- TlGaCl2F4 (C2/m, no. 12): r²SCAN average electron effective mass 0.65 m0
- NaAg4Br5 (I4/mmm), -0.8% biaxial strain in the (001) plane: MACE-MPA-0 (machine-learned potential) cell volume per atom 25.3 Å³/atom
- Cu3TaS3Te (R3m, no. 160): rev-vdW-DF2 harmonic mean of the directional hole effective masses 0.589 m0
- Ca2Pt3Zn (R-3m, no. 166): HSE06 elastic stiffness c33 195.3 GPa, elastic stiffness c44 36.08 GPa, Poisson's ratio (Hill) 0.304, longitudinal sound speed in the polycrystalline material 4.136 km s⁻¹, polycrystalline shear wave velocity 2.195 km s⁻¹, θD from the mean sound velocity 275.8 K
- Sr2AgAs (R-3m, no. 166): PET-OMat-S (machine-learned potential) cell volume per atom 34.7 Å³/atom
- CoNi5 (P4/mmm, no. 123), -0.8% uniaxial strain along [110]: MACE-MPA-0 (machine-learned potential) strain-induced change in total energy 0.360 meV/atom, σ (uniaxial, tension positive) -1.304 GPa
- K2Li2SnTe4 (Fmm2), +3.6% biaxial strain in the (001) plane, other dimensions held: HSE06 computed bandgap energy 1.86 eV
- GeBiTe3 (R-3, no. 148), on the lattice of SiBiTe3: HSE06+D3(BJ) computed minimum vertical band gap 0.699 eV
- Sn7S5Se2 (R-3m, no. 166): r²SCAN lowest ω_opt(Γ) (< 0 if imaginary) -70.75 cm-1
- CdZn3S3Se (R3m, no. 160), +4.5% shear strain between [0001] and [11-20]: HSE06 lowest ω_opt(Γ) (< 0 if imaginary) 42.48 cm-1
- ZrIrZnIn (F-43m, no. 216), +2% uniaxial strain along [110]: r²SCAN N(E) within ~0.2 eV of EF 0.172 states/eV per atom, ⟨vF⟩ 2.561 10⁵ m/s, strain-induced change in total energy 1.036 meV/atom, σ (uniaxial, tension positive) 1.210 GPa
- Rb2Li2ZnCdSe4 (C222): DD-PBE0 computed minimum vertical band gap 3.133 eV